Computed values

optB88-vdW//rev-vdW-DF2 run on atomic H adsorbate on the Al termination of RuAl(100) after preadsorption of I to an areal density of 3.7 atoms/nm², slab area 1.07 × 10⁻¹⁴ cm² per cell (remark: the same calculation in rev-vdW-DF2 missed its lab check on clean surfaces) finished: formation energy relative to H2(g) = -0.13 eV, adsorption energy difference from the bare surface (positive if weaker) = 0.12 eV
r2SCAN + T-matrix and Boltzmann transport run on wurtzite AlN, Ag-for-Al substitution, within the relaxation time approximation at 300 K, 1 × 10^20 defects per cm^3, each with charge +1 and 3 unpaired electrons, no scattering by free carriers (remark: this method missed its lab check on dopants that give free carriers; the defect's scattering is probably a little low; leaves out scattering by the defect's spin or reorientation) finished: phonon frequency at 50% cumulative lattice thermal conductivity = 5.8 THz, phonon mean free path at 50% cumulative thermal conductivity = 66 nm
r2SCAN-D4/SMD//B3LYP-D4 run on the aqueous cleavage of the Si-H bond of SiH2(NH2)-H (a cluster model of hydrogen-rich nitride or polysilazane) by HF2⁻, 3 further explicit waters, etchant at 1 mol/L, associative path (remark: this method missed its lab check; the change with temperature is unreliable; probably overstates the barrier, as another protonated group would leave first) finished: log₁₀(k_TST/s⁻¹) per bond (80 °C, [etchant] = 1 M) = 4.2
r2SCAN+rVV10 run on Nb_5 cluster on the clean TaC(100) surface, lowest-energy 3D or upright configuration finished: minimum intra-cluster Nb-Nb bond length = 2.50 Å, nearest-neighbor distance to a surface C atom = 2.04 Å, net Bader charge of the cluster = 1.53 e, net Hirshfeld spin moment of the cluster = 0.0 μ_B, metal–support adhesion energy of the whole cluster, with the free cluster held in its adsorbed shape (positive if bound) = 16.47 eV
r2SCAN+rVV10 on rev-vdW-DF2 geometries run on bare tetragonal SrTiO3(001), SrO-ended, ordered monolayer of the amine C18H39N (R-NH2 → RNH2*, R = octadecyl) (remark: not checked against measurements; a small difference, which magnifies errors) finished: energy change per molecule added on taking the packing density from 3.30 to 4.95 per nm² (negative if energy is released) = -2.3 eV
binary-encounter-Bethe (BEB) theory on G0W0 levels//ωB97X-D3(BJ) run on gaseous MoMeCl2, name: dichloro(methyl)molybdenum (remark: not checked against measurements) finished: electron-impact total ionization cross section (TICS) at 10 eV = 0.187 Å², electron-impact total ionization cross section (TICS) at 12 eV = 0.708 Å², electron-impact total ionization cross section (TICS) at 15 eV = 2.89 Å², electron-impact total ionization cross section (TICS) at 20 eV = 6.78 Å², electron-impact total ionization cross section (TICS) at 30 eV = 11.6 Å², electron-impact total ionization cross section (TICS) at 50 eV = 15.2 Å²
PBEsol ΔSCF on r2SCAN+rVV10 geometries run on rutile SnO2(110) bearing terminal and bridging OH at 4.7 and 4.7 nm⁻² respectively, N atom (in H3N2; bonded to H and N, and to Sn of the surface; accepting 2 H bonds from O) of the adsorbed product of the step OH* + N2H4 → NHNH2* + H2O, at a coverage of 0.78/nm² (remark: its lab check passed, but had no case like this; the product may have lower forms) finished: N 1s BE (vs. E_vac of the adsorbate-free surface, one-point calibration to experiment) = 404.10 eV
PBEsol on HSE06 geometries run on hexagonal La2O3 (P-3m1), Co-for-La substitution, charge -1, spin 3/2, about C3v symmetry, nucleus: La with 8 O at 2.35 to 3.24 Å, 5.32 Å from the atom with the most spin finished: atomic spin population (Voronoi partitioning) = 0.004 electrons